Crystal  Case  Method  Shortest bond from adsorbate H to surface La [Å]
SiMe4 adsorbed on bare hexagonal La2O3(0001)  molecular adsorbate, areal density 0.83 nm⁻²  r2SCAN+rVV10  2.88